Calculated properties

| crystal | symmetry | case | functional | remark | result |
|---|---|---|---|---|---|
| ordinary As-As bond with 2 additional fluorine atoms close to the interface between an Al2O3 overlayer and As-terminated In0.5Ga0.5As(001) | - | 1.2 Å below the upper Al2O3/As-terminated In0.5Ga0.5As(001) interface (interface 1), in the In0.5Ga0.5As | HSE06 | one site in one model; the passivant doesn't stay bonded at the defect | net spin moment of the cell at charge -2 0.00 μ_B |
| h-BN | P63/mmc | Mg on B's site next to a vacancy of N, at the measured lattice, charge +1, spin 1/2, about Cs symmetry, nucleus: B with 3 N at 1.44 to 1.45 Å, 3.78 Å from the atom with the most spin, mean of 2 alike | HSE06 | in a test radical the isotropic part was over 25% off the all-electron value | ¹¹B Fermi contact term A_iso 3.49 MHz; A_dip(¹¹B) (A∥ = A_iso + 2A_dip) 0.79 MHz |
| tetragonal HfSiO4 | I41/amd | arsenic substitutional on oxygen | DD-RSH-CAM | an unsure finite-size correction; the carriers may be the host's own; a charge may not be stable; this method missed its lab check | (+7/+5) thermodynamic transition level above the valence band edge 0.88 eV; (+7/+5) thermodynamic transition level below the conduction band edge 8.01 eV |
| amorphous phase of SnO2 | - | reaction Sn-O + H2O → Sn-OH + H-O of one molecule with one Sn-O bond, mean value for 3 representative bonds | r2SCAN on r2SCAN+rVV10 geometries | barely checked against measurements; a learned potential made the glass; probably about 0.2 eV too low, to judge by coupled cluster on molecules; the search is unsure in glasses with a metal; many such bonds gave no path; at some sites the attacked bond doesn't fully break; at some sites it includes a lasting rearrangement of the glass | saddle-point energy (isolated molecule + pristine glass taken as zero) 2.17 eV |
| In-Zn-O in the amorphous phase (In:Zn at. ratio 2:1) | - | In atom (bonded to 6 O at 2.07 to 2.44 Å), quenched, defect-free, sample ID 3 | r2SCAN with semicore states | such values missed their lab check, which had only other elements; a learned potential made the glass | ¹¹⁵In C_Q -189 MHz |
| hydroxylated monoclinic HfO2(-111), with 2.3 terminal OH and 2.3 bridging OH per nm² | - | C atom (bonded to 3 H and N; one of 3 alike) of intact adsorbed Hf(NEtMe)4, coverage 0.76 per nm² | r2SCAN ΔSCF on r2SCAN+rVV10 geometries | not checked against measurements | core-level shift of C 1s, referenced to C bonded to 3 H and N in isolated Hf(NEtMe)4, mean of 4 such atoms -0.56 eV; ΔBE_initial(C 1s) vs. C bonded to 3 H and N in gas-phase Hf(NEtMe)4, 4-atom mean 0.29 eV; ΔE_FS for C 1s relative to C bonded to 3 H and N in gaseous Hf(NEtMe)4, mean of 4 such atoms -0.85 eV |
| Zr→Al substitution (Zr in place of Al) at the Σ3 (111)[1-10] symmetric tilt GB in CsCl-structure IrAl | - | areal solute density 1/0.62 nm⁻² | r²SCAN | not checked against measurements; the fracture surfaces are metastable | Δ(2γ_int) per solute atom in the Rice-Wang model, solute at its most stable site on either fracture surface (negative = embrittling) 0.84 eV; change in ideal work of separation per area, solute in its most stable free-surface site on either side 0.22 J m-2; surface segregation energy from a substitutional site in bulk IrAl, solute at its most stable site on either fracture surface (negative if bound) -1.65 eV |
| amorphous In-Ga oxide (In:Ga = 1:5) | - | O atom (bonded to 3 Ga; 3.92 Å from the defect) at an O vacancy (charge +2; the missing O was bonded to 3 Ga; nearest metals Ga at 1.6 Å, Ga at 2.0 Å, Ga at 2.1 Å, In at 2.9 Å and Ga at 3.6 Å) | r²SCAN | such values missed their lab check; a learned potential made the glass | electric quadrupole coupling constant C_Q of the O-17 nucleus 6.27 MHz; quadrupolar asymmetry 0.17 |